formula & space group & case & functional & remark & result \\
\hline
tetragonal CuAl2 & I4/mcm & freestanding 3 nm (101) film, 48 atomic layers, both faces Al-terminated and cut 0.34 Å above the next Cu layer, 300 K, current along [010] & RPBE on rescaled r2SCAN geometries & not checked against measurements & ballistic conductance per width (Fermi level shifted by -0.2 eV) 23.5 G₀/nm; ballistic conductance per width (Fermi level shifted by -0.1 eV) 24.2 G₀/nm; ballistic conductance per width (Fermi level shifted by +0.1 eV) 22.7 G₀/nm; ballistic conductance per width (Fermi level shifted by +0.2 eV) 23.1 G₀/nm \\
Co & P63/mmc & free-standing 0.64 nm thick (10-10) film, 6 atomic layers, both faces Co-terminated and cut 0.71 Å above the next layer, 300 K, current along [0001] & GGA-PBEsol & not checked against measurements & ballistic conductance per width 7.49 G₀/nm; ballistic conductance per cross-sectional area 0.910 ×10¹⁵ S/m²; ratio to the bulk's ballistic conductance per area 0.656; ratio to the bulk's conductivity (at the same constant relaxation time) 0.590; share of the ballistic conductance in the majority spin channel 43 % \\
hexagonal VSi2 & P6222 & freestanding 0.74 nm (10-10) film, 11 atomic layers, both faces Si-terminated and cut 0.64 Å above the next Si layer, 300 K, current along [1-210] & RPBE on rescaled r2SCAN geometries & not checked against measurements & ballistic conductance per width 2.47 G₀/nm; ballistic conductance per cross-sectional area 0.255 ×10¹⁵ S/m²; ratio to the bulk's ballistic conductance per area 0.611; ratio to the bulk's conductivity (at the same constant relaxation time) 0.538 \\
cubic Rh & Fm-3m & freestanding 0.76 nm (100) film, 4 atomic layers, 300 K, current along [001] & PBEsol + non-self-consistent spin-orbit coupling on rescaled r2SCAN geometries & not checked against measurements; functionals differ widely on its moments & ballistic conductance per width 22.6 G₀/nm; ballistic conductance per cross-sectional area 2.32 ×10¹⁵ S/m²; ratio to the bulk's ballistic conductance per area 0.989; ratio to the bulk's conductivity (at the same constant relaxation time) 0.611 \\